r2SCAN+rVV10 on rescaled r2SCAN geometries gives Cl trapped at a vacancy of N in TiN (space group Fm-3m) (Cl next to 6 Ti and 12 N, including the vacancy's formation, Cl taken from Cl2 gas, removed N referred to the pure element) (remark: not checked against measurements) a solution energy without ZPE correction of 4.49 eV and a ZPE-corrected solution energy (ZPE from r2SCAN) of 4.54 eV.